First-principles data

formula  case  method  remark  result
bare cubic TaN(100), distorted  surface Ta atom (bonded to 5 N, and to N of the adsorbate; 0.5 Å below the adsorbate-free surface's top heavy atom) beside reacted SiMe3(NHSiMe3) (split into C3H10NSi (on Ta) and C3H9Si (on Ta)), coverage 0.65 per nm²  RPBE ΔSCF on r²SCAN+rVV10 geometries  its lab check passed, but had no case like this; the thin slab distorts; the surface is metastable, as it has a lower form; the slab is probably too thin, so it may be 0.4 eV off; its calibration, in a metal, may not carry over; other products may be lower  Ta 4f7/2 binding energy (referenced to the Fermi level, calibrated to one measured line) 23.93 eV
adsorbate-free Ta (110) facet  surface Ta atom (bonded to 10 Ta, and to Cl of the adsorbate; level with the adsorbate-free surface's top heavy atom; one of 6 alike) beside reacted AlCl3 (split into Al (on Ta) and 3 × Cl (on Ta)), adsorption density 0.81 nm⁻²  r²SCAN ΔSCF on r²SCAN+rVV10 geometries  its lab check passed, but had no case like this; other products may be lower  Ta 4f7/2 binding energy (referenced to the Fermi level, calibrated to one measured line) 22.03 eV; Ta 4f7/2 relative binding energy (substrate line set to zero) 0.47 eV; Ta 4f7/2 XPS shift due to initial-state effects, measured from the substrate's own peak 0.58 eV; final-state contribution to the Ta 4f7/2 core-level shift relative to the substrate peak -0.11 eV
non-crystalline SiO2 carrying 4.1 OH per nm² of surface  Ta atom (in Cl2Ta; bonded to 2 Cl, and to 3 O of the surface) of the adsorbed product of the step O-H* + (O)2TaCl3* → (O)3TaCl2* + HCl (earlier: TaCl5 binds at O-H and loses Cl as HCl, then the grafted group loses Cl as HCl to another O-H), adsorption density 0.69 nm⁻²  PBEsol ΔSCF on r²SCAN+rVV10 geometries  its lab check passed, but had no case like this; one small patch, and a learned potential made the glass; the surface is metastable, as it has a lower form; its calibration, in a metal, may not carry over; the product may have lower forms; less sure for a transition metal in a compound  Ta 4f7/2 core ionization energy (relative to the vacuum level of the surface with no adsorbate, calibrated using one experimental peak) 32.63 eV
bare Si(100), with buckled dimers (p(2×2))  Ta atom (in Cl4Ta; bonded to 4 Cl, and to Si of the surface) of reacted TaCl5 (split into Cl4Ta (on Si) and Cl (on Si)), coverage 0.85 per nm²  r²SCAN ΔSCF on r²SCAN+rVV10 geometries  its lab check passed, but had no case like this; its calibration, in a metal, may not carry over; other products may be lower; less sure, as electrons probably drifted into a level that the hole pulls down; less sure for a transition metal in a compound  Ta 4f7/2 core ionization energy (relative to the vacuum level of the surface with no adsorbate, calibrated using one experimental peak) 30.19 eV